First-principles data

compound & symmetry & method & result \\
\hline
SrPt2AlSi & P4/nmm & DFT (r2SCAN) & electrons per atom (filled shells, Pt 5d) 9.1; band centre from the Fermi level (filled shells, Pt 5d) -3.99 eV; electrons per atom (filled shells, Al 3p) 2.2; band centre from the Fermi level (filled shells, Al 3p) -3.48 eV; electrons per atom (filled shells, Si 3p) 3.0; band centre from the Fermi level (filled shells, Si 3p) -3.99 eV \\
monoclinic Cs2Cu3SnF12 & P2_1/c & r²SCAN+U & electrons per atom (filled shells, Cs 5p) 6.0; band centre from the valence band top (filled shells, Cs 5p) -5.53 eV; electrons per atom (filled shells, Cu 3d) 9.1; band centre from the valence band top (filled shells, Cu 3d) -2.42 eV; electrons per atom (filled shells, Sn 5s) 0.5; band centre from the valence band top (filled shells, Sn 5s) -6.78 eV \\
tetragonal NiCuZn5 & P4/mmm & DFT (r2SCAN) & electrons per atom (filled shells, Ni 3d) 9.1; band centre from the Fermi level (filled shells, Ni 3d) -1.92 eV; electrons per atom (filled shells, Cu 3d) 9.8; band centre from the Fermi level (filled shells, Cu 3d) -3.35 eV; electrons per atom (filled shells, Zn 3d) 10; band centre from the Fermi level (filled shells, Zn 3d) -7.64 eV \\
monoclinic CsRb2BiCl6 & P2_1/c & r²SCAN+rVV10 & electrons per atom (filled shells, Bi 6p) 1.8; electrons per atom (filled shells, Cl 3p) 5.6; band centre from the valence band top (filled shells, Cl 3p) -1.39 eV \\
LiCdPO4 & Pna21 & DFT (r2SCAN) & electrons per atom (filled shells, Cd 4d) 9.9; band centre from the valence band top (filled shells, Cd 4d) -5.89 eV; electrons per atom (filled shells, P 3p) 1.1; band centre from the valence band top (filled shells, P 3p) -4.80 eV; electrons per atom (filled shells, O 2p) 5.1; band centre from the valence band top (filled shells, O 2p) -2.64 eV \\
monoclinic SiS2 & C2 & r²SCAN+rVV10 & electrons per atom (filled shells, Si 3p) 2.2; electrons per atom (filled shells, S 3p) 4.6; band centre from the valence band top (filled shells, S 3p) -2.67 eV \\
orthorhombic ZrTaPd4 & Cmmm & DFT (r2SCAN) & electrons per atom (filled shells, Zr 4d) 2.9; band centre from the Fermi level (filled shells, Zr 4d) -2.81 eV; electrons per atom (filled shells, Ta 5d) 3.7; band centre from the Fermi level (filled shells, Ta 5d) -2.72 eV; electrons per atom (filled shells, Pd 4d) 9.2; band centre from the Fermi level (filled shells, Pd 4d) -3.40 eV \\
tetragonal Sc2RhAu & P4/mmm & DFT (r2SCAN) & electrons per atom (filled shells, Sc 3d) 1.8; band centre from the Fermi level (filled shells, Sc 3d) -2.55 eV; electrons per atom (filled shells, Rh 4d) 8.5; band centre from the Fermi level (filled shells, Rh 4d) -2.62 eV; electrons per atom (filled shells, Au 5d) 9.6; band centre from the Fermi level (filled shells, Au 5d) -5.57 eV \\